Relaxed structures from a DFT study of the etch step COF2(g) → COF (on 1 P) + F (on 1 Ga) (COF2 breaking its C-F bond) on bare GaP(110)

They can include metastable forms and reference structures, such as a clean host or a free molecule. Learned potentials proposed many of the starting structures, and made any amorphous part.

A slab (CF2Ga30OP30), relaxed in r2SCAN+rVV10 with the first 24 atoms held:
64
Lattice="11.5331 0 0 0 10.8735 0 0 0 25" pbc="T T F"
P 1.923 1.507 6
P 5.767 1.509 6
P 9.61 1.507 6
P 1.922 6.945 6.001
P 5.767 6.945 6
P 9.611 6.945 6.001
Ga 0 0.376 6.609
Ga 3.845 0.375 6.609
Ga 7.688 0.375 6.609
Ga 0 5.812 6.609
Ga 3.845 5.813 6.609
Ga 7.689 5.813 6.609
Ga 1.923 2.694 8.055
Ga 5.767 2.695 8.055
Ga 9.611 2.694 8.055
P 0 4.058 8.123
P 3.844 4.06 8.124
P 7.689 4.06 8.124
Ga 1.922 8.131 8.055
Ga 5.767 8.131 8.055
Ga 9.611 8.131 8.055
P 0 9.496 8.125
P 3.844 9.496 8.125
P 7.689 9.496 8.125
Ga 3.842 0.002 10.048
Ga 7.69 0 10.05
Ga 11.531 0.002 10.049
P 1.921 1.381 10.045
P 5.765 1.38 10.046
P 9.609 1.38 10.046
Ga 3.849 5.442 10.044
Ga 7.69 5.439 10.047
Ga 11.531 5.437 10.044
P 1.923 6.814 10.043
P 5.769 6.821 10.047
P 9.612 6.82 10.049
Ga 1.924 2.689 12.038
Ga 5.767 2.698 12.033
Ga 9.611 2.676 12.048
P 11.53 4.045 11.958
P 3.842 4.061 11.962
P 7.692 4.052 11.963
Ga 1.91 8.142 12.017
Ga 5.766 8.137 12.036
Ga 9.619 8.137 12.039
P 3.842 9.498 11.976
P 7.692 9.497 11.977
P 11.532 9.51 11.964
Ga 3.852 0.389 13.486
Ga 7.704 0.378 13.497
Ga 3.854 5.805 13.483
Ga 7.679 5.8 13.479
Ga 11.506 5.789 13.471
Ga 0.018 0.289 13.611
P 1.935 1.523 14.085
P 5.777 1.513 14.091
P 9.623 1.504 14.099
P 1.906 6.919 14.06
P 5.765 6.946 14.096
P 9.6 6.931 14.092
O 0.007 9.704 15.325
C 0.828 9.231 16.046
F 2.064 9.621 16.15
F 0.578 8.308 16.921

A slab (CF2Ga30OP30), relaxed in r2SCAN+rVV10 with the first 24 atoms held:
64
Lattice="11.5331 0 0 0 10.8735 0 0 0 25" pbc="T T F"
P 1.923 1.507 6
P 5.767 1.509 6
P 9.61 1.507 6
P 1.922 6.945 6.001
P 5.767 6.945 6
P 9.611 6.945 6.001
Ga 0 0.376 6.609
Ga 3.845 0.375 6.609
Ga 7.688 0.375 6.609
Ga 0 5.812 6.609
Ga 3.845 5.813 6.609
Ga 7.689 5.813 6.609
Ga 1.923 2.694 8.055
Ga 5.767 2.695 8.055
Ga 9.611 2.694 8.055
P 0 4.058 8.123
P 3.844 4.06 8.124
P 7.689 4.06 8.124
Ga 1.922 8.131 8.055
Ga 5.767 8.131 8.055
Ga 9.611 8.131 8.055
P 0 9.496 8.125
P 3.844 9.496 8.125
P 7.689 9.496 8.125
Ga 3.846 0.002 10.047
Ga 7.689 0.002 10.044
Ga 11.53 0.003 10.047
P 1.922 1.379 10.046
P 5.767 1.383 10.048
P 9.61 1.383 10.048
Ga 0 5.439 10.044
Ga 3.844 5.44 10.045
Ga 7.688 5.436 10.049
P 1.922 6.819 10.046
P 5.767 6.818 10.048
P 9.611 6.817 10.049
Ga 1.922 2.697 12.031
Ga 5.766 2.689 12.045
Ga 9.61 2.689 12.044
P 3.846 4.056 11.963
P 7.688 4.055 11.972
P 11.531 4.056 11.962
Ga 1.922 8.134 12.034
Ga 5.775 8.138 12.035
Ga 9.603 8.138 12.036
P 3.846 9.496 11.971
P 7.689 9.507 11.953
P 11.531 9.496 11.971
Ga -0.001 0.379 13.485
Ga 3.845 0.378 13.485
Ga 0.003 5.805 13.478
Ga 3.841 5.805 13.478
Ga 7.688 5.809 13.487
Ga 7.688 0.297 13.577
P 1.922 1.51 14.089
P 5.765 1.505 14.092
P 9.612 1.506 14.092
P 1.922 6.941 14.09
P 5.761 6.938 14.091
P 9.616 6.937 14.092
O 7.685 9.681 15.274
C 7.707 9.793 16.455
F 7.739 0.041 17.11
F 7.701 8.797 17.285

A slab (CF2Ga30OP30), relaxed in r2SCAN+rVV10 with the first 24 atoms held:
64
Lattice="11.5331 0 0 0 10.8735 0 0 0 25" pbc="T T F"
P 1.923 1.507 6
P 5.767 1.509 6
P 9.61 1.507 6
P 1.922 6.945 6.001
P 5.767 6.945 6
P 9.611 6.945 6.001
Ga 0 0.376 6.609
Ga 3.845 0.375 6.609
Ga 7.688 0.375 6.609
Ga 0 5.812 6.609
Ga 3.845 5.813 6.609
Ga 7.689 5.813 6.609
Ga 1.923 2.694 8.055
Ga 5.767 2.695 8.055
Ga 9.611 2.694 8.055
P 0 4.058 8.123
P 3.844 4.06 8.124
P 7.689 4.06 8.124
Ga 1.922 8.131 8.055
Ga 5.767 8.131 8.055
Ga 9.611 8.131 8.055
P 0 9.496 8.125
P 3.844 9.496 8.125
P 7.689 9.496 8.125
Ga 0 0.001 10.048
Ga 3.844 0.002 10.047
Ga 7.688 0.002 10.048
P 1.922 1.381 10.046
P 5.766 1.382 10.046
P 9.611 1.38 10.046
Ga 0 5.437 10.047
Ga 3.843 5.439 10.047
Ga 7.69 5.44 10.046
P 1.922 6.819 10.047
P 5.766 6.816 10.043
P 9.612 6.819 10.047
Ga 1.921 2.69 12.039
Ga 5.767 2.696 12.037
Ga 9.611 2.692 12.036
P 0 4.057 11.968
P 3.842 4.056 11.966
P 7.69 4.058 11.966
Ga 1.923 8.131 12.039
Ga 5.766 8.134 12.027
Ga 9.612 8.133 12.037
P 0.001 9.495 11.971
P 3.844 9.497 11.969
P 7.689 9.497 11.972
Ga 0.002 0.373 13.491
Ga 3.849 0.367 13.499
Ga 7.689 0.376 13.491
Ga 3.831 5.802 13.488
Ga 7.7 5.804 13.486
Ga 11.53 5.807 13.487
P 1.925 1.506 14.095
P 5.769 1.515 14.09
P 9.613 1.509 14.094
P 1.917 6.942 14.096
P 5.765 6.929 14.069
P 9.612 6.947 14.095
F 3.984 9.475 15.726
F 6.008 9.573 16.386
C 4.876 8.927 16.551
O 4.658 8.065 17.309
